Calculated properties

formula; symmetry; theory; remark; Bi2Te3–Bi2Se3 mixing energy (R-3m endmembers as reference) [meV atom⁻¹]
Bi4Te5Se; R3m; PET-MAD-S 1.6+D3(BJ) (machine-learned potential); doubtful: the cell and its end members may not have kept one structure; 8.753